DFT results

At the r²SCAN level, Ba4CaMg3Ge4 [Pm] shows an energy of mixing from BaCaGe and BaMgGe in the Pnma structure of 7.204 meV/atom.